Computed values

Y6Si2PTe3 in C2/m, +1% biaxial strain in the (001) plane / r2SCAN / longest Si–neighbour distance in the first coordination sphere 2.909 angstrom / strain along the (001) plane normal -0.718 %
PbSi5 in Fmm2 / r2SCAN / longest Si–neighbour distance in the first coordination sphere 2.611 angstrom
ordered Sn<sub>0.25</sub>Si<sub>0.75</sub>O<sub>2</sub> in Immm, no. 71, -1.5% uniaxial strain along [100] / r2SCAN / longest Si–neighbour distance in the first coordination sphere 1.979 angstrom / mean ε<sub>trans</sub> 0.489 %
Ag2HgSiS4 in Pmn21, -1.5% biaxial strain in the (001) plane / HSE06 / longest Si–neighbour distance in the first coordination sphere 2.132 angstrom / strain along the (001) plane normal 1.191 %
orthorhombic MnCoSi in Pnma / r2SCAN / longest Si–neighbour distance in the first coordination sphere 2.563 angstrom
hafnium zirconium nickel silicide (HfZr<sub>2</sub>NiSi<sub>4</sub>) in Pm, no. 6, -2.25% biaxial strain in the (010) plane / r2SCAN / longest Si–neighbour distance in the first coordination sphere 3.108 angstrom / strain along the (010) plane normal 1.978 %
GeNbSiZr in Pmmm, no. 47, +1% biaxial strain in the (100) plane / r2SCAN / longest Si–neighbour distance in the first coordination sphere 2.686 angstrom / strain along the (100) plane normal -0.796 %
C<sub>4</sub>HfSi<sub>4</sub>Sn in Cm, no. 8, -3% biaxial strain in the (001) plane / r2SCAN / longest Si–neighbour distance in the first coordination sphere 1.927 angstrom / strain along the (001) plane normal 1.741 %
ordered Ge<sub>1.5</sub>Si<sub>0.5</sub>C in Cm, no. 8, at 7.5 GPa / r2SCAN / longest Si–neighbour distance in the first coordination sphere 1.888 angstrom / volumetric strain -5.116 %
zirconium tungsten ruthenium silicide (Zr<sub>2</sub>WRu<sub>3</sub>Si<sub>3</sub>) in Amm2, no. 38, +3% biaxial strain in the (001) plane / r2SCAN / longest Si–neighbour distance in the first coordination sphere 2.815 angstrom / strain along the (001) plane normal -2.782 %
Ag<sub>4</sub>Cd<sub>2</sub>GeS<sub>8</sub>Si in Pm, no. 6, +1% biaxial strain in the (001) plane / HSE06 / longest Si–neighbour distance in the first coordination sphere 2.146 angstrom / strain along the (001) plane normal -1.074 %
palladium nickel silicide (Pd<sub>2</sub>NiSi<sub>4</sub>) in C2/m, no. 12, -1.6% uniaxial strain along [100] / r2SCAN / longest Si–neighbour distance in the first coordination sphere 2.507 angstrom / mean ε<sub>trans</sub> 0.584 %
CrCu<sub>2</sub>Se<sub>4</sub>Si in Pmn2<sub>1</sub>, no. 31, +2.4% biaxial strain in the (100) plane / r2SCAN / longest Si–neighbour distance in the first coordination sphere 2.327 angstrom / strain along the (100) plane normal -2.789 %
CuAg3Hg2Si2S8 in P1 / HSE06 / longest Si–neighbour distance in the first coordination sphere 2.151 angstrom
C<sub>2</sub>Cl<sub>16</sub>Si<sub>6</sub> in P-1, no. 2 / HSE06+D3 / longest Si–neighbour distance in the first coordination sphere 2.027 angstrom
ordered Si<sub>2.5</sub>Ge<sub>1.5</sub>C in Cm, no. 8, at 9 GPa / r2SCAN / longest Si–neighbour distance in the first coordination sphere 2.304 angstrom / volumetric strain -6.752 %